Computed values

| formula | space group | method | result |
|---|---|---|---|
| rhombohedral AgInF6 | R-3 | r²SCAN | electrons per atom (filled shells, Ag 4d) 8.9; band centre from the valence band top (filled shells, Ag 4d) -3.34 eV; electrons per atom (filled shells, In 5s) 0.4; band centre from the valence band top (filled shells, In 5s) -4.90 eV; electrons per atom (filled shells, In 5p) 0.5; band centre from the valence band top (filled shells, In 5p) -3.17 eV |
| K2IrF6 | P-3m1 | r²SCAN | electrons per atom (filled shells, K 3p) 6.0; band centre from the valence band top (filled shells, K 3p) -12.03 eV; electrons per atom (filled shells, Ir 5d) 6.4; band centre from the valence band top (filled shells, Ir 5d) -3.34 eV; electrons per atom (filled shells, F 2p) 5.6; band centre from the valence band top (filled shells, F 2p) -4.43 eV |
| monoclinic C21H14O2S | P21 | r2SCAN+rVV10 | electrons per atom (filled shells, S 3p) 3.9; band centre from the valence band top (filled shells, S 3p) -3.21 eV |
| orthorhombic CoSnAs | Pmn21 | r²SCAN | electrons per atom (filled shells, Co 3d) 7.9; band centre from the Fermi level (filled shells, Co 3d) -1.77 eV; electrons per atom (filled shells, Sn 5s) 1.5; band centre from the Fermi level (filled shells, Sn 5s) -6.88 eV; electrons per atom (filled shells, Sn 5p) 2.5; band centre from the Fermi level (filled shells, Sn 5p) -3.24 eV |
| monoclinic Zn3Al4 | C2/m | r²SCAN | electrons per atom (filled shells, Zn 3d) 9.9; band centre from the Fermi level (filled shells, Zn 3d) -7.93 eV; electrons per atom (filled shells, Al 3p) 2.5; band centre from the Fermi level (filled shells, Al 3p) -4.42 eV |
| tetragonal Ti2AuAl2 | P4/mbm | r²SCAN | electrons per atom (filled shells, Ti 3d) 2.9; band centre from the Fermi level (filled shells, Ti 3d) -1.44 eV; electrons per atom (filled shells, Au 5d) 9.5; band centre from the Fermi level (filled shells, Au 5d) -5.73 eV; electrons per atom (filled shells, Al 3p) 2.5; band centre from the Fermi level (filled shells, Al 3p) -3.23 eV |
| Ni2NbBO6 | Pnma | r2SCAN+U | electrons per atom (filled shells, O 2p) 5.0; band centre from the valence band top (filled shells, O 2p) -3.30 eV |
| monoclinic Rb2LiUTe4 | P2/m | r2SCAN+rVV10 | electrons per atom (filled shells, Rb 4p) 6.0; band centre from the valence band top (filled shells, Rb 4p) -11.14 eV; electrons per atom (filled shells, U 6d) 2.6; electrons per atom (filled shells, U 5f) 2.9; band centre from the valence band top (filled shells, U 5f) -0.77 eV; electrons per atom (filled shells, Te 5s) 1.7 |
| orthorhombic Tl2CaO4 | Cmcm | r²SCAN | electrons per atom (filled shells, Tl 6s) 0.8; band centre from the valence band top (filled shells, Tl 6s) -5.35 eV; electrons per atom (filled shells, Tl 6p) 0.7; band centre from the valence band top (filled shells, Tl 6p) -3.07 eV; electrons per atom (filled shells, O 2p) 5.0; band centre from the valence band top (filled shells, O 2p) -2.08 eV |
| tetragonal Sc5Zn3 | P4/mmm | r²SCAN | electrons per atom (filled shells, Sc 3d) 2.0; band centre from the Fermi level (filled shells, Sc 3d) -1.19 eV; electrons per atom (filled shells, Zn 3d) 9.9; band centre from the Fermi level (filled shells, Zn 3d) -7.18 eV |
| tetragonal Pd4Au3Ge | I4/mmm | r²SCAN | electrons per atom (filled shells, Ge 4p) 2.6; band centre from the Fermi level (filled shells, Ge 4p) -4.56 eV |
| tetragonal La2AgAu3Zn4 | P-4m2 | r²SCAN | electrons per atom (filled shells, Au 5d) 9.7; band centre from the Fermi level (filled shells, Au 5d) -4.95 eV; electrons per atom (filled shells, Zn 3d) 10; band centre from the Fermi level (filled shells, Zn 3d) -7.47 eV |